Calculated properties

compound; symmetry; functional; energy of mixing from CsBrF2 and CsBrCl2 in the P63/mmc structure [meV/atom]
CsBrClF; P63mc, hexagonal; DFT-r2SCAN; -0.103